## Li2SrO2 [P-3m1]
PBEsol+D3 results
stiffness matrix element C33: 200.2 GPa
stiffness matrix element C44: 73.24 GPa
Poisson's ratio (Voigt–Reuss–Hill average): 0.221
speed of sound (longitudinal, polycrystalline): 6.726 km s⁻¹
shear sound speed (polycrystalline): 4.025 km s⁻¹
θD from elastic constants: 584.5 K